HfO2 (Pca21), La on Hf's site next to a vacancy of O, charge 0, spin 1/2, on the O site with 3 Hf at a mean 2.10 Å, about C1 symmetry, nucleus: O with 4 Hf at 2.09 to 2.32 Å, 2.2 Å from the atom with the most spin; r²SCAN on HSE06 geometries (remark: the electron may be partly the host's own; in a test radical the isotropic part was over 25% off the all-electron value); ¹⁷O hyperfine coupling (A$_{xx}$ + A$_{yy}$ + A$_{zz}$)/3 -22.0 MHz; electron–nuclear dipolar coupling constant T for ¹⁷O (A∥ = A$_{iso}$ + 2T) -5.84 MHz
AlN(0001), with three F for every four top Al atoms, etch step *AlF + *N + HF(g) + HF(g) → *AlF-F + *N-H + HF(g) (HF splitting its H-F bond over AlF and N, with a second HF as the proton's relay), at a site with one N that starts bonded to Al at 1.91, Al at 1.93, Al at 1.94 and Al at 1.95 Å, 1.00 nm² cell; HSE06-D3(BJ)//r²SCAN+rVV10 (remark: not checked against measurements; other bonds change too; the polar slab has an unscreened field); ΔE (separated reactants → separated products) -1.32 eV
zincblende ZnS, Ni atom occupying a Zn lattice site, overall spin moment 2 μB when the defect charge is 0, 1 μB when it is -1; DFT-HSE06 (remark: such values missed their lab check); relaxation energy in charge state 0, from the equilibrium geometry of charge state -1 0.26 eV; S (q = 0, from the q = -1 geometry) 11; effective harmonic phonon energy of the q = 0 potential energy curve in the 0/-1 configuration coordinate diagram 20 meV; relaxation energy in charge state -1, from the equilibrium geometry of charge state 0 0.25 eV; S (q = -1, from the q = 0 geometry) 10; effective harmonic phonon energy of the q = -1 potential energy curve in the 0/-1 configuration coordinate diagram 20 meV
zinc-blende GaAs (F-43m), As on Ga's site next to B on Ga's site, charge 0; DFT-r2SCAN; mean QTAIM charge q(Ga) of 2 atoms 3.4 Å from the centre of the defect 0.66 e; Bader effective charge of an individual As atom at a distance of 4.0 Å from the defect center -0.52 e; Bader effective charge of an individual As atom at a distance of 4.6 Å from the defect center -0.59 e; mean QTAIM charge q(Ga) of 2 atoms 5.1 Å from the centre of the defect 0.66 e; mean QTAIM charge q(Ga) of 2 atoms 5.2 Å from the centre of the defect 0.66 e; Bader effective charge of an individual Ga atom at a distance of 5.9 Å from the defect center 0.65 e
interstitial O near the interface of SiO2 on the polar faces of 4H-SiC (model 3), 0.7 Å into the amorphous SiO2 from interface 1, the Si face, (0001), of 4H-SiC against SiO2, bonded to 1 C + 1 Si at charge +2, bonded to 2 Si at charge -2; DFT-r2SCAN (remark: one site in one model; one charge is only metastable; a charge may be bound only by the small cell; the same calculation in HSE06 missed its lab check); trap energy E$_{T}$ − E$_{V}$ for the 0/-1 transition, with E$_{V}$ of 4H-SiC 3.03 eV; trap energy E$_{T}$ − E$_{V}$ for the -1/-2 transition, with E$_{V}$ of 4H-SiC 3.24 eV
uncovered Au(100) substrate, recoil ejection of Au from the surface, outermost Au atom (8 Au–Au bonds to the surface) given a recoil energy of 4.465 eV along the outward normal, 1.35 nm² cell, 0 K, single trajectory; r²SCAN molecular dynamics; magnetisation integrated within the Au's atomic spheres at t = 24.9 fs 0.00 Bohr magnetons; magnetisation integrated within the Au's atomic spheres at t = 52.64 fs 0.00 Bohr magnetons; magnetisation integrated within the Au's atomic spheres at t = 83.38 fs 0.00 Bohr magnetons; magnetisation integrated within the Au's atomic spheres at t = 112.35 fs 0.00 Bohr magnetons; magnetisation integrated within the Au's atomic spheres at t = 154.35 fs 0.00 Bohr magnetons; magnetisation integrated within the Au's atomic spheres at t = 202.35 fs 0.00 Bohr magnetons
bare tetragonal SrTiO3(001), SrO-ended, ordered monolayer of the phosphonic acid C6H7O3P (R-PO(OH)2 → RPO3H* + H*, R = phenyl, H* on a surface anion), 4.95 molecules/nm², 3 per cell; rev-vdW-DF2 (remark: this kind of calculation missed its lab check; such changes were mostly too negative); Φ$_{coated}$ − Φ$_{uncoated}$ (step in E$_{vac}$ at zero band bending) 1.53 eV
Ru (P6$_{3}$/mmc, #194), randomly placed Ar atoms on Ru sites, concentration of 6.2 per 100 host sites; DFT-PBEsol; N(E$_{F}$) 0.90 states/(eV atom)